Simulation summary

* MgNiSn2 (Cmcm): DFT (r2SCAN) interband ε2 (0.5 eV) 51, interband ε2 (0.75 eV) 55, interband ε2 (1 eV) 56, interband ε2 (1.25 eV) 38, interband ε2 (1.5 eV) 33, interband ε2 (2 eV) 24
* Ga₃Pd₄ (R3̄, #148): DFT (r2SCAN) interband ε2 (3 eV) 11, interband ε2 (5 eV) 7.1
* NiZr₂Sb₂ (P6₃/mmc, #194): DFT (r2SCAN) interband ε2 (3 eV) 12, interband ε2 (5 eV) 11
* Co3Ga (P63/mmc): DFT (r2SCAN) interband ε2 (3 eV) 12, interband ε2 (5 eV) 5.9
* CuRu₃Sc₂ (R3̄m, #166): DFT (r2SCAN) interband ε2 (0.5 eV) 70, interband ε2 (0.75 eV) 64, interband ε2 (1 eV) 53, interband ε2 (1.25 eV) 49, interband ε2 (1.5 eV) 48, interband ε2 (2 eV) 30
* CaTi2Al20 (Fd-3m): DFT (r2SCAN) interband ε2 (0.5 eV) 117, interband ε2 (0.75 eV) 121, interband ε2 (1 eV) 107, interband ε2 (1.25 eV) 73, interband ε2 (1.5 eV) 47, interband ε2 (2 eV) 32
* Ti2ON (P4/mmm): DFT (r2SCAN) interband ε2 (3 eV) 2.0, interband ε2 (5 eV) 2.9
* Rh₂Mg₄Sr (P4₂/mnm, #136): DFT (r2SCAN) interband ε2 (3 eV) 9.2, interband ε2 (5 eV) 2.7
* Cu₄Mg₃Ge₄ (Immm, #71): DFT (r2SCAN) interband ε2 (3 eV) 18, interband ε2 (5 eV) 7.0
* AuNi₂Nb₂ (P4/mbm, #127): DFT (r2SCAN) interband ε2 (0.5 eV) 70, interband ε2 (0.75 eV) 37, interband ε2 (1 eV) 26, interband ε2 (1.25 eV) 31, interband ε2 (1.5 eV) 29, interband ε2 (2 eV) 23
* Ga₃AuPt₄Y₂ (P4̄m2, #115): DFT (r2SCAN) interband ε2 (0.5 eV) 101, interband ε2 (0.75 eV) 56, interband ε2 (1 eV) 37, interband ε2 (1.25 eV) 31, interband ε2 (1.5 eV) 21, interband ε2 (2 eV) 12
* Sc6GeSi2S3 (C2/m): DFT (r2SCAN) interband ε2 (3 eV) 9.2, interband ε2 (5 eV) 7.0
* Cu₂Pd₂LaCa (P3̄m1, #164): DFT (r2SCAN) interband ε2 (0.5 eV) 31, interband ε2 (0.75 eV) 26, interband ε2 (1 eV) 26, interband ε2 (1.25 eV) 25, interband ε2 (1.5 eV) 15, interband ε2 (2 eV) 14
* W₃InTe₃ (P6₃/m, #176): r2SCAN+rVV10 interband ε2 (3 eV) 18, interband ε2 (5 eV) 15
* Pt₁₄MoNb (P4/mmm, #123): DFT (r2SCAN) interband ε2 (0.5 eV) 105, interband ε2 (0.75 eV) 91, interband ε2 (1 eV) 90, interband ε2 (1.25 eV) 71, interband ε2 (1.5 eV) 57, interband ε2 (2 eV) 35
* Fe₂TiP₂ (P3̄m1, #164): DFT (r2SCAN) interband ε2 (3 eV) 12, interband ε2 (5 eV) 9.9
* RuSn6Bi2 (P-62m): r2SCAN+rVV10 interband ε2 (3 eV) 21, interband ε2 (5 eV) 6.0
* Ti₂AsSe₆ (C2/m, #12): r2SCAN+rVV10 interband ε2 (0.5 eV) 16, interband ε2 (0.75 eV) 13, interband ε2 (1 eV) 21, interband ε2 (1.25 eV) 18, interband ε2 (1.5 eV) 9.9, interband ε2 (2 eV) 8.5
* Cu₂Ba (P6/mmm, #191): DFT (r2SCAN) interband ε2 (3 eV) 7.8, interband ε2 (5 eV) 3.1
* Al₃Pd₂Co (P4/mmm, #123): DFT (r2SCAN) interband ε2 (3 eV) 9.6, interband ε2 (5 eV) 6.6
* Sn₄PtRh₂ (R3̄m, #166): DFT (r2SCAN) interband ε2 (3 eV) 14, interband ε2 (5 eV) 9.0
* NbTiN₂ (P4/mmm, #123): DFT (r2SCAN) interband ε2 (3 eV) 2.2, interband ε2 (5 eV) 5.8
* SnGaPt₆Ba₂ (C2/m, #12): DFT (r2SCAN) interband ε2 (0.5 eV) 50, interband ε2 (0.75 eV) 35, interband ε2 (1 eV) 23, interband ε2 (1.25 eV) 22, interband ε2 (1.5 eV) 21, interband ε2 (2 eV) 20
* Mg3Pd2Ga9 (Immm): DFT (r2SCAN) interband ε2 (0.5 eV) 52, interband ε2 (0.75 eV) 49, interband ε2 (1 eV) 39, interband ε2 (1.25 eV) 41, interband ε2 (1.5 eV) 51, interband ε2 (2 eV) 34
* GaTi₆C₄ (Cmcm, #63): DFT (r2SCAN) interband ε2 (3 eV) 16, interband ε2 (5 eV) 10
* SnCuPdTi (F4̄3m, #216): DFT (r2SCAN) interband ε2 (3 eV) 22, interband ε2 (5 eV) 11
* Ga₂FeSc₆ (P6̄2m, #189): DFT (r2SCAN) interband ε2 (0.5 eV) 44, interband ε2 (0.75 eV) 44, interband ε2 (1 eV) 45, interband ε2 (1.25 eV) 24, interband ε2 (1.5 eV) 19, interband ε2 (2 eV) 13
* Y3Pd3Cu2 (Cmcm): DFT (r2SCAN) interband ε2 (3 eV) 12, interband ε2 (5 eV) 6.9
* ZnAu₃Ag₄ (C2/m, #12): DFT (r2SCAN) interband ε2 (0.5 eV) 61, interband ε2 (0.75 eV) 30, interband ε2 (1 eV) 25, interband ε2 (1.25 eV) 18, interband ε2 (1.5 eV) 10, interband ε2 (2 eV) 4.6
* NiSn4 (Fddd): DFT (r2SCAN) interband ε2 (3 eV) 20, interband ε2 (5 eV) 5.5
* CoYP (P6₃/mmc, #194): DFT (r2SCAN) interband ε2 (0.5 eV) 35, interband ε2 (0.75 eV) 53, interband ε2 (1 eV) 24, interband ε2 (1.25 eV) 21, interband ε2 (1.5 eV) 20, interband ε2 (2 eV) 11
* ZnIrLa (Pnma, #62): DFT (r2SCAN) interband ε2 (0.5 eV) 65, interband ε2 (0.75 eV) 46, interband ε2 (1 eV) 39, interband ε2 (1.25 eV) 27, interband ε2 (1.5 eV) 21, interband ε2 (2 eV) 24